Computed values

- hP12-WB2 (space group P63/mmc), Ir_W center, 1/16 substitution: DFT (r2SCAN) energy of substitution 1.7 eV